Computed values

transition-state theory on optB88-vdW//r2SCAN+rVV10 gives the reaction Hhfac → C5HF6O2* + H* (by C-H scission; Hhfac = hexafluoroacetylacetone (enol)) on Mo(110) (clean surface) (surface cell area 1.12 nm², p = 10 Pa) (remark: r2SCAN+rVV10 missed its lab check on sticking probabilities; assumes that the H is carried off) a lg(r_net / s⁻¹) per site, competing pathways excluded, T = 150 °C of 4.2, a lg(r_net / s⁻¹) per site, competing pathways excluded, T = 250 °C of 4.2, a lg(r_net / s⁻¹) per site, competing pathways excluded, T = 350 °C of 4.2 and a lg(r_net / s⁻¹) per site, competing pathways excluded, T = 450 °C of 4.1.
transition-state theory on rev-vdW-DF2//r2SCAN+rVV10 predicts that the reaction MoCl5 → MoCl5* (between the inhibitors) at a full inhibitor layer of butanethiol (bound by BuSH → C4H9S* + ½ H2; 5.7 per nm²), less one molecule per cell, on Ru(0001) (clean surface) (surface cell area 1.57 nm², p = 10 Pa) (remark: not checked against measurements; from a constrained structure, not a true saddle; the adsorbed precursor is ionized, so this holds only at about one per cell; the inhibitors move aside, over an unknown barrier; the top may be a constrained point on the way into the layer; with estimated vibrations) has a lg(r_net / s⁻¹) per site, competing pathways excluded, T = 250 °C of 4.1, a lg(r_net / s⁻¹) per site, competing pathways excluded, T = 400 °C of 4.1 and a lg(r_net / s⁻¹) per site, competing pathways excluded, T = 550 °C of 2.9.